Simulation summary

With PET-OMAD-S (machine-learned potential), we obtain for SnGeSi₄ in I-4m2 an incompressibility of 74 GPa.
Calculations on SnAgScS₃ in Cmc2₁ with SevenNet-0+D3(BJ) (machine-learned potential) (remark: doubtful) yield an incompressibility of 41 GPa.